DFT results

Q: What does ωB97M-V//ωB97X-D3(BJ) give for gaseous YCl2(py) (name: dichloro(pyridine)yttrium) (remark: not checked against measurements)?
A: The adiabatic electron affinity (AEA) is 1.99 eV.

Q: What does rev-vdW-DF2 give for CH₃N(CH₃)CH₂CH₂NCH₃(a) → CH₃N(CH₃)CH₂CHNCH₃(a) + H(a) on the Al-terminated (100) face of NiAl (remark: not checked against measurements)?
A: The reaction energy for separately adsorbed reactants and products is -0.66 eV.

Q: What does RPBE//r2SCAN+rVV10 give for the reaction Zr(dmae)2* + 2 F* → ZrF2(dmae)2(g) (dmae = 2-dimethylaminoethoxide) at the added Zr atom (originally bonded to 6 F) on β-ZrF₄(100) with one ZrF₄ adunit (in-plane supercell area: 1.54 nm2) (remark: not checked against measurements)?
A: The E_des(etch product) is -0.11 eV.

Q: What does r2SCAN meta-GGA give for Si₃Ge (P-4m2) at a substitutional Pb doping level of 1.5×10²¹/cm³ (12.5% of Ge positions) (ordered alloy, neutral dopants in a periodic supercell, undoped r2SCAN lattice parameters, without SOC) (remark: not checked against measurements)?
A: The ratio of free-carrier concentration in the host bands to dopant concentration is 0.00.